Calculated properties

binary-encounter-Bethe (BEB) theory on Hartree-Fock orbitals with an ωB97M-V threshold gives gaseous InMe3(NH3) (name: amminetrimethylindium) (remark: not checked against measurements) a total electron-impact ionization cross section at the peak of 17.0 Å² and an electron energy at the peak of the ionisation cross section of 73 eV.
binary-encounter-Bethe (BEB) theory on Hartree-Fock orbitals with an ωB97M-V threshold gives gaseous InMe2Et (name: ethyldimethylindium) (remark: not checked against measurements) a total electron-impact ionization cross section at the peak of 16.0 Å² and an electron energy at the peak of the ionisation cross section of 74 eV.
binary-encounter-Bethe (BEB) theory on Hartree-Fock orbitals with an ωB97M-V threshold predicts that gaseous ZnMe(CH2tBu) (name: methyl(neopentyl)zinc) (remark: not checked against measurements) has a total electron-impact ionization cross section at the peak of 19.2 Å² and an electron energy at the peak of the ionisation cross section of 76 eV.
binary-encounter-Bethe (BEB) theory on Hartree-Fock orbitals with an ωB97M-V threshold gives gaseous Zr(OEt)4 (name: tetraethoxozirconium) (remark: not checked against measurements; Hartree-Fock's electronic state may differ from DFT's) a total electron-impact ionization cross section at the peak of 31.6 Å² and an electron energy at the peak of the ionisation cross section of 82 eV.